DFT results

excess Mg atom in BPSG with B:P:Si = 3:2:14, defect charge +1, E_F at mid-gap, mean over cells (lowest-energy site in each) by r²SCAN+rVV10 on r²SCAN geometries (remark: not checked against measurements; the glass is a bond-switching model; charge or spin leaves the guest in some cells; an electronic state is unsure) => heat of solution relative to bulk Mg -0.60 eV, solution energy with a gas-phase Mg atom as reference -2.41 eV
IrSi (space group Pnma), Y on Ir's site by PBEsol on r²SCAN geometries (remark: not checked against measurements) => solution energy of Y relative to bulk Y and bulk Ir 1.17 eV
NiSi2 (space group Fm-3m), interstitial W by PBEsol on r²SCAN geometries (remark: not checked against measurements) => dissolution energy of W, referenced to bulk W 0.75 eV
an extra Rh atom in amorphous Ta3N5, charge -1, Fermi level at mid-gap, mean over cells' lowest sites by r²SCAN+rVV10 on r²SCAN geometries (remark: not checked against measurements; a learned potential made the glass; charge or spin leaves the guest in some cells) => heat of solution relative to bulk Rh 0.65 eV, solution energy with a gas-phase Rh atom as reference -5.14 eV